Simulation summary

Task: estimate the r²SCAN result for a C_O-Hᵢ pair in monoclinic zirconium dioxide (space group P2₁/c) (q = +3, 3-fold coordinated O site, host O–Zr bond lengths 2.05–2.16 Å) (remark: such values missed their lab check, which had only other elements).
Answer: initial-state Zr 3d binding-energy shift from the perfect crystal (one atom 2.3 Å from the defect's centre) 0.04 eV, initial-state Zr 3d binding-energy shift from the perfect crystal (one atom 2.7 Å from the defect's centre) 0.62 eV, initial-state Zr 3d binding-energy shift from the perfect crystal (one atom 2.9 Å from the defect's centre) 0.71 eV, initial-state Zr 3d binding-energy shift from the perfect crystal (one atom 3.0 Å from the defect's centre) 0.57 eV, initial-state Zr 3d binding-energy shift from the perfect crystal (one atom 3.3 Å from the defect's centre) 0.73 eV and initial-state Zr 3d binding-energy shift from the perfect crystal (one atom 3.4 Å from the defect's centre) 0.78 eV

Task: estimate the r²SCAN result for a Ga atom (neighbours O at 1.84, 1.84 and 1.86 Å; H at 1.67 Å; nearest metal Ga at 3.01 Å; 1.67 Å from the defect) at interstitial H (charge -1; as H on metal; nearest metals Ga at 1.7 Å, Zn at 1.7 Å, Ga at 2.5 Å, In at 3.5 Å and In at 3.6 Å) in amorphous indium gallium zinc oxide with an atomic ratio of In:Ga:Zn = 2:3:1 (remark: not checked against measurements; a learned potential made the glass; usually not the lowest form at this charge; includes a lasting rearrangement of the glass; without the cell's charged background, about 0.2 eV higher per unit of positive charge; with the core hole its sign may differ).
Answer: initial-state Ga 1s binding-energy shift (relative to its element's mean in the defect-free film) 0.29 eV and initial-state Ga 1s binding-energy shift (relative to the same atom without the defect) 0.22 eV

Task: estimate the r2SCAN+rVV10 result for the reaction Sn-O + H2 → Sn-H + H-O of one molecule with one Sn-O bond in SnO₂ in non-crystalline form (single 2.05 Å bond picked for low TS energy, attacked Sn 5-fold coordinated by O, leaving O 3-fold coordinated by Sn with its other bonds at 102° and 131° to this one) (remark: not checked against measurements; a learned potential made the glass; other bonds change too; the search is unsure in glasses with a metal).
Answer: energy of the molecule beside the bond before it reacts (relative to the free gas and the empty glass) 0.35 eV

Task: estimate the ωB97X-D3(BJ) result for the gas-phase reaction Ru(C2H5)Cp(CO)2 + C6H5OH → Ru(OC6H5)Cp(CO)2 + C2H6 (second reactant: a molecular model of a phenolic hydroxyl; surface modeled: an oxidised carbon mask, or a resist).
Answer: transition-state entropy at 298 K and 1 bar (relative to the separated reactants, singlet path, step 1 of 2) -185.9 J/(mol K) and zero-point contribution to the transition-state enthalpy (relative to the separated reactants, singlet path, step 1 of 2) -11.4 kJ/mol

Task: estimate the r2SCAN with HSE06 band edges result for interstitial K in cubic SrTiO3 (space group Pm-3m) (with the pure elements as reservoirs) (remark: a lower state may be missing; not checked against measurements).
Answer: formation energy with Fermi level in mid gap 4.33 eV and most stable charge with Fermi level in mid gap 1 e

Task: estimate the rev-vdW-DF2 result for the band of the symmetric Ru-O stretch of O bonded to C and three Ru (mixed with the motion of the slab's own bonds; skeletal bend at Ru bonded to O and 9 Ru; one mode per cell) at the reacting site before the step OMe* → H2C=O* + H* (earlier: OMe is adsorbed alone) on bare Ru(0001) (1.0 nm² cell).
Answer: mean length of the stretching bonds 2.153 Å

Task: estimate the HSE06 + one-dimensional multiphonon theory result for a Cr_Ti center in anatase titanium dioxide (space group I4₁/amd) (spin magnetic moments of 1 and 2 μB in charge states +1 and 0, respectively) (remark: the host also self-traps holes; such values missed their lab check badly, and real capture can be far faster).
Answer: direct multiphonon capture cross-section at 300 K (hole capture at charge 0) 3.9e-16 cm², direct multiphonon capture cross-section at 150 K (hole capture at charge 0) 5.4e-16 cm², direct multiphonon capture cross-section at 450 K (hole capture at charge 0) 3.3e-16 cm², direct multiphonon capture coefficient at 300 K (hole capture at charge 0) 3.8e-09 cm³/s and activation energy of the capture cross-section near 300 K (hole capture at charge 0) -0.01 eV

Task: estimate the LAK on r2SCAN geometries result for an O atom (bonded to 3 Ga; 1.90 Å from the defect) at interstitial H (charge -1; as a hydroxyl; nearest metals Ga at 2.3 Å, Ga at 2.5 Å, Ga at 2.6 Å, Ga at 2.7 Å and Ga at 2.9 Å) in amorphous In-Ga mixed oxide with a molar In-to-Ga ratio of 1:5 (remark: such values missed their lab check; a learned potential made the glass; metals trap two of the electrons, and in HSE06 such forms are almost never as stable as charge +1; includes a lasting rearrangement of the glass).
Answer: quadrupole coupling C_Q of ¹⁷O 4.08 MHz

Q: What does r²SCAN give for GaSb (F-43m) with N replacing 3.12% of the Sb atoms (5.5×10²⁰ cm⁻³) (periodically repeated neutral impurity, at the pure host's r2SCAN+rVV10 lattice constants, SOC not included) (remark: not checked against measurements; the doped cell is a semimetal)?
A: The energy of the conduction valley at L relative to the band edge (undoped host) is 0.194 eV and the energy of the conduction valley at 0.81 of the way from Γ to X relative to the band edge (undoped host) is 0.557 eV.

Q: What does r²SCAN give for F diffusing interstitially in TiB₂ (titanium diboride) (space group P6/mmm) (highest saddle point for diffusion in the (001) plane, F coordinated by 2 B and 2 Ti)?
A: The shortest F-B distance is 1.69 Å, the shortest F-Ti distance is 1.90 Å, the distance of F from the nearest ideal B site is 1.39 Å and the length of F's hop is 1.75 Å.

Task: estimate the transition-state theory on HSE06-D3(BJ)//r2SCAN+rVV10 with a ωB97M-V cluster correction result for the etch step (*O)3SiF + Cl(g) → (*O)2SiClF + *O• (Cl• breaking the Si-O back bond, from the Si side) on amorphous SiO2 with 4.1 F per nm² (at a site where one Si atom starts bonded to F at 1.56, O at 1.61, O at 1.62, O at 1.63 Å, 1.45 nm² cell) (remark: r2SCAN+rVV10 missed its lab check on barriers; one patch of a glass that a learned potential made; one site of one small amorphous model; semilocal DFT tends to lower or remove radicals' barriers; the surface is metastable, as it has a lower form).
Answer: log10 of the rate constant of crossing the barrier in s⁻¹ (from the adsorbed state, 25 °C) -10.5 and log10 of the rate constant of crossing the barrier in s⁻¹ (from the adsorbed state, 250 °C) -0.8

Q: What does HSE give for a B_Ga-V_As pair in zinc-blende gallium arsenide (charge 0, spin 1/2, about Cs symmetry, nucleus: B with 3 As at 2.06 to 2.07 Å, part of the defect and with the most spin) (remark: this charge is never the stable one; in a test radical the isotropic part was over 25% off the all-electron value)?
A: The principal ¹¹B hyperfine value (smallest in size) is 91.4 MHz, the principal ¹¹B hyperfine value (middle in size) is 91.4 MHz, the principal ¹¹B hyperfine value (largest in size) is 185 MHz and the core-polarization part of the isotropic ¹¹B hyperfine coupling is -43.3 MHz.

Q: What does LAK on r2SCAN geometries give for an O atom (bonded to 1 Ga and 2 Zn at 1.82 to 1.97 Å) in amorphous indium gallium zinc oxide with an atomic ratio of In:Ga:Zn = 1:1:2 (no defects, quench #8) (remark: such values missed their lab check; a learned potential made the glass; the sign means little, as η is near 1)?
A: The quadrupole coupling C_Q of ¹⁷O is -4.15 MHz.

Task: estimate the RPBE//rev-vdW-DF2 result for CO₂* → CO* + O* on Ir(211) precovered with 5.5 O/nm² (simulation cell of 1.09 nm² in the surface plane) (remark: the reactant is unbound in this method, so this means little).
Answer: activation barrier from the adsorbed reactant 1.39 eV

Q: What does r²SCAN give for Mn substituting for Mo at the coincidence interface of tetragonal MoSi2(110) with Ti(0001) (substituting on the most compressed Mo site, one solute atom per 0.71 nm², matched at 4:9 surface cells, rotated by 0.1°, Ti strained by 2.8% and 2.5%) (remark: not checked against measurements; an idealized interface, with no sites tried inside the Ti)?
A: The segregation energy from a substitutional site in bulk MoSi2 (negative if bound) is -0.38 eV.

Task: estimate the r2SCAN-D4/SMD//B3LYP-D4 result for the cleavage of the Hf–O bond by H₂O₂ (O–O bond retained) in water for the Hf(OH)₂F-OHf(OH)₃ cluster model of HfO₂ (with 3 extra explicit water molecules and 1 M etchant, route where the new group first attaches to the metal) (remark: this method missed its lab check; the metal has fewer neighbors than in many solids, so may react far more easily than its film; the metal may hold too few waters; ωB97M-V's barriers on metals are below measured ones; forms with a further bridge, which can be much lower, were left out).
Answer: Gibbs energy barrier at 25 °C (largest rise from the reactants or any minimum reached first) 57.4 kJ/mol and log10 of the Eyring rate per bond in s⁻¹ (25 °C, 1 mol/L of etchant) 2.7